RPBE//rev-vdW-DF2 run on CH3OH* → CH3* + OH* on the Ir(211) surface with 1.6 (EtCp) nm⁻² preadsorbed, 1.82 nm² cell finished: activation barrier from the adsorbed reactant = 1.59 eV, reverse activation barrier from the separately adsorbed products = 2.63 eV, energy of the transition state relative to the gas-phase reactant = 1.52 eV
DD-r2SCAN + one-dimensional multiphonon theory with HSE06 coupling run on diamond cubic Si in Fd-3m, Ge on Si's site next to Zn on Si's site, net spin 2 μB at charge 0 and 1 μB at charge -1 (remark: the spin is unsure; from an extrapolated curve; such values missed their lab check badly, and real capture can be far faster) finished: direct multiphonon capture cross-section at 300 K (hole capture at charge -1) = 2.3e-14 cm²
HSE06 hybrid DFT run on MgZn7Se8 in F-43m, cubic, Ti_i, an ordered alloy (remark: a lower state may be missing; less sure for a partly filled d or f shell; a charge may not be stable; the host's gap may be too narrow; this method missed its lab check) finished: transition level above valence band (+3/+2) = 0.24 eV, transition level below conduction band (+3/+2) = 2.26 eV
PBEsol ΔSCF on r2SCAN+rVV10 geometries run on monoclinic HfO2(001) after fluorination, with 7.6 F atoms/nm² in bridge sites, surface Hf atom (bonded to 4 O and 2 F, and to N of the adsorbate; 0.9 Å below the adsorbate-free surface's top heavy atom) beside intact adsorbed SiMe2(NMe2)2, coverage 0.95 per nm² (remark: its lab check passed, but had no case like this; one of several forms of this termination; the surface is metastable, as it has a lower form; less sure for a transition metal in a compound) finished: core-level Hf 4f7/2 binding-energy shift (relative to the substrate's own line) = 0.09 eV
LAK ΔSCF on r2SCAN geometries run on non-crystalline Ga-Zn oxide of metal composition Ga:Zn = 1:1, Zn atom (neighbours O at 2.07, 2.10, 2.10 and 2.27 Å; H at 1.66 Å; nearest metal Ga at 3.04 Å; 1.66 Å from the defect) at interstitial H (charge -1; as H on metal; nearest metals Zn at 1.7 Å, Zn at 1.7 Å, Ga at 3.1 Å, Ga at 3.2 Å and Ga at 3.4 Å) (remark: not checked against measurements; a learned potential made the glass; usually not the lowest form at this charge; without the cell's charged background, about 0.2 eV higher per unit of positive charge) finished: core-level Zn 2p binding-energy shift (relative to its element's mean in the defect-free film) = -0.41 eV
HSE06-D3(BJ)//r2SCAN+rVV10 with a ωB97M-V cluster correction run on mono-H-terminated Ge(111), one H per top-layer Ge, etch step (*Ge)3GeI + I2(g) → (*Ge)2GeI2 + *GeI (I2 breaking the Ge-Ge back bond), 1.25 nm² cell (remark: not checked against measurements) finished: adsorption energy before reaction (negative if bound) = -0.36 eV
RPBE//rev-vdW-DF2 run on loss of one O atom from adsorbed HCOOH to the Mo(321) surface, leaving CHOH* and O*, at a (CH3)3CN precoverage of 3.0 per nm², 1.67 nm² cell (remark: the layer rearranges into a lower form than its reference; the layer has a lower arrangement that the search missed; counts from the reactant's rearranged layer; the search may have missed a lower arrangement of the layer) finished: activation barrier from the adsorbed reactant = 0.75 eV, reverse activation barrier from the separately adsorbed products = 1.95 eV
DFT (PBEsol) run on Sn_3 cluster on a 1T-PtSe2 monolayer, lowest form found, unreacted with the surface (remark: the same calculation in r2SCAN+rVV10 missed its lab check) finished: binding energy per atom against isolated adatoms (positive if bound) = 0.69 eV, energy to detach one atom as an isolated adatom = 1.28 eV
PBEsol on r2SCAN geometries run on TiSi in Pnma, orthorhombic, Rh impurity, rich limits set by the pure elements or spontaneous vacancies, ignoring other compounds (remark: the same calculation in r2SCAN missed its lab check) finished: equilibrium activation energy of diffusion by Ti vacancies, from its most stable site (Ti-rich) = 8.15 eV, equilibrium activation energy of diffusion by Ti vacancies, from its most stable site (Si-rich) = 4.56 eV
r2SCAN molecular dynamics run on clean β-Si3N4 (0001) surface after reconstruction, recoil ejection of Si from the surface, kick along the outward normal to the Si atom, which has 3 Si-N bonds to the surface and lies 0.66 Å below the highest atom, 1.50 nm² cell at 0 K, one trajectory after a recoil of 17.81 eV, the departing fragment being the kicked atoms with any ligands that hung on them, less any that have broken away finished: kinetic energy of the departing fragment along the normal (at 4.96 fs) = 15.85 eV, kinetic energy of the departing fragment along the normal (at 10.27 fs) = 14.06 eV, kinetic energy of the departing fragment along the normal (at 14.92 fs) = 12.62 eV, kinetic energy of the departing fragment along the normal (at 20.92 fs) = 10.17 eV, kinetic energy of the departing fragment along the normal (at 27.77 fs) = 7.27 eV, kinetic energy of the departing fragment along the normal (at 34.46 fs) = 5.13 eV
PBE0-D3(BJ) on r2SCAN+rVV10 geometries run on amorphous Al3O3N, reaction Al-O + HCl → Al-Cl + H-O of one molecule with one Al-O bond, at one 1.72 Å bond picked as typical, with the attacked Al bonded to 3 O and 1 N, and the leaving O to 3 Al at angles of 109° and 144° to the bond (remark: a learned potential made the glass) finished: computed gap of the cell at Γ (before the molecule comes) = 5.47 eV
r2SCAN meta-GGA run on zincblende SiGe in F-43m, cubic, (Sb_Si + B_Ge) complex, an ordered alloy, charge 0, C3v symmetry, local vibrational mode: the highest of 3, 2-fold degenerate finished: share of the mode's kinetic energy (on the defect's B) = 0.81, share of the mode's kinetic energy (on a Si 2.09 Å from the defect's B, the highest in share of 3 such) = 0.06, share of the mode's kinetic energy (on a Si 2.09 Å from the defect's B, the 2nd highest in share of 3 such) = 0.06, share of the mode's kinetic energy (on a Si 2.09 Å from the defect's B, the 3rd highest in share of 3 such) = 0.06
rev-vdW-DF2 run on Ni(CH2CHCH2)2 adsorbed on Ni/Si-terminated NiSi(111) precovered with 2.6 Si per nm², 1.16 nm² cell finished: net Bader charge on the adsorbate = -0.76 e, work function change on adsorption = -0.67 eV, highest harmonic wavenumber of the adsorbate = 3123 cm-1
r2SCAN ΔSCF run on Ga2O3 with an amorphous structure, O atom (of those within 4 Å) whose 1s level changes most at interstitial H (charge -1) (remark: not checked against measurements; a learned potential made the glass; without the cell's charged background, about 0.2 eV higher per unit of positive charge; some sites aren't minima in HSE06; some sites include a lasting rearrangement of the glass; most sites probably have a lower form) finished: core-level O 1s binding-energy shift (relative to its element's mean in the defect-free film, mean over 33 sites) = -0.42 eV, core-level O 1s binding-energy shift (relative to its element's mean in the defect-free film, lowest of 33 sites) = -1.41 eV, core-level O 1s binding-energy shift (relative to its element's mean in the defect-free film, highest of 33 sites) = 0.58 eV
HSE06 hybrid DFT run on rutile GeO2, Nb_Ge, in its lowest form at each charge (remark: not checked against measurements) finished: transition level above valence band (+1/0) = 2.90 eV, pressure coefficient of the transition level's height above the valence band (+1/0) = 4 meV/GPa, pressure coefficient of the transition level's depth below the conduction band (+1/0) = 48 meV/GPa
PBEsol on HSE06 geometries run on InGaZnO4 in P2/m, monoclinic, Co_Ga, Ga and Zn ordered in rows, charge -1, spin 3/2, about Cs symmetry, nucleus: Ga with 5 O at 1.85 to 2.20 Å, 3.31 Å from the atom with the most spin, mean of 2 alike (remark: the sign means little, as η is near 1) finished: quadrupole coupling eQVzz/h of ⁶⁹Ga = -14.1 MHz